crystal & symmetry & system & theory & result \\
\hline
Ca₂GeN₄Si & I4̄ & conduction-band electrons & HSE06 + spin-orbit coupling & S (300 K, doping 1e+18 cm⁻³) -358 μV/K; S (300 K, doping 1e+19 cm⁻³) -172 μV/K; S (300 K, doping 1e+20 cm⁻³) -47 μV/K; S (300 K, doping 1e+21 cm⁻³) -70 μV/K \\
U₂ZrS₅ (uranium zirconium sulfide) & Pnma & at a temperature of 600 K & DFT-r2SCAN & 3rd-order/2nd-order force ratio in percent for thermal displacements with classical statistics 24; % of heat-carrying phonon scattering from 4ph processes 8; percent of lattice heat conduction due to interband phonon tunneling 18 \\